First-principles data

According to DFT (r2SCAN), Au3CuAg2 (C2/m) has an E_form of -0.04 eV atom⁻¹.
At the AM05 level, L11 CuPt shows an E_form of -0.16 eV atom⁻¹.
At the MACE-MPA-0+D3(BJ) (machine-learned potential) level, InScS2 (R-3m) shows an E_form of -1.43 eV atom⁻¹.
At the PET-OMAD-S (machine-learned potential) level, Ti3AlN4 (Pm-3m) shows an E_form of -1.73 eV atom⁻¹.
According to hybrid DFT (HSE06), TiW5N6 (P3m1) has an E_form of -0.19 eV atom⁻¹.
At the r²SCAN+D3(BJ) level, CuC2N3 (Cmcm) shows an E_form of 0.30 eV atom⁻¹.
According to DFT-LDA, SnAuCu (P4/nmm) has an E_form of 0.01 eV atom⁻¹.
According to AM05, CuZr2P (Amm2) has an E_form of -0.91 eV atom⁻¹.
According to DFT (PBEsol), B2Si3GeP2 (C2) has an E_form of -0.14 eV atom⁻¹.
At the AM05 level, InGaPSb (Pmn21) (remark: doubtful: it includes the strain energy of another functional's geometry) shows an E_form of -0.15 eV atom⁻¹.
At the DFT (PBEsol) level, AlGaIn2N2P2 (Amm2) shows an E_form of -0.21 eV atom⁻¹.
At the DFT (r2SCAN) level, ordered Sn0.1Si0.7Ge0.2 (Cm) shows an E_form of 0.06 eV atom⁻¹.
At the hybrid DFT (HSE06) level, AlRhRu (Cmcm) shows an E_form of -0.36 eV atom⁻¹.
According to PET-OMAD-S (machine-learned potential), Zn7S6Te (Imm2) has an E_form of -0.74 eV atom⁻¹.
At the DFT-LDA level, WMo2Mn6 (Fmmm) (remark: doubtful: it includes the strain energy of another functional's geometry) shows an E_form of 0.46 eV atom⁻¹.
According to DFT-LDA, Cd2Pt (Cmcm) (remark: doubtful: it includes the strain energy of another functional's geometry) has an E_form of -0.21 eV atom⁻¹.